Simulation summary

compound, space group, method, result
FeRhO2(SO4), "C222, #21", r²SCAN+U+rVV10, ρ 3.81 g cm⁻³
MgHf2Ta2C2, P-3m1, r2SCAN, ρ 11.38 g cm⁻³; signed distance to the hull of all other phases (positive above) 44 meV/atom; atomization energy per atom 7.11 eV per atom
MgInSiN3, "P4_2nm, #102", r2SCAN, ρ 4.59 g cm⁻³; signed distance to the hull of all other phases (positive above) 90 meV/atom; atomization energy per atom 4.71 eV per atom
Zn2Fe3N3, P63/mmc, r2SCAN, ρ 5.74 g cm⁻³; atomization energy per atom 3.85 eV per atom; DOS at EF 0.396 per eV per atom
Cr2Te2O9, "C2/c, #15", r²SCAN+rVV10, ρ 6.02 g cm⁻³; atomization energy per atom 4.50 eV per atom; DOS at EF 0.23 per eV per atom
TiPt3Sb5, "P2_1/c, #14", r²SCAN+rVV10, ρ 10.61 g cm⁻³; signed distance to the hull of all other phases (positive above) 89 meV/atom; atomization energy per atom 4.70 eV per atom; DOS at EF 0.16 per eV per atom
Rb3TlI4, R-3m, r²SCAN+rVV10, ρ 4.28 g cm⁻³; signed distance to the hull of all other phases (positive above) 9 meV/atom; atomization energy per atom 2.79 eV per atom
CaY3H6, R-3m, r2SCAN, ρ 3.62 g cm⁻³; signed distance to the hull of all other phases (positive above) 54 meV/atom; atomization energy per atom 3.51 eV per atom; DOS at EF 0.34 per eV per atom